Computed values

r2SCAN+D3(BJ) predicts that ZrPtS<sub>4</sub> in No. 10 (uniaxial [001] strain of +0.5%) has a largest Pt–ligand distance in the first coordination shell of 2.437 Å and an average lateral strain of -0.109 %.